DFT results

LDA predicts that KTaO3 [Pm-3m] has a shear modulus (Hill average) of 137.2 GPa, a Young's modulus (Hill average) of 340.8 GPa, an elastic constant C11 of 496.0 GPa, an elastic constant C12 of 82.94 GPa and an elastic constant C44 of 103.7 GPa. Experiment gives it a shear modulus of 124 GPa, a Young's modulus of 316 GPa, a C11 of 393.6 GPa, a C12 of 103 GPa (cubic, single crystal, 298 K) and a C44 of 109 GPa (cubic, single crystal, 298 K).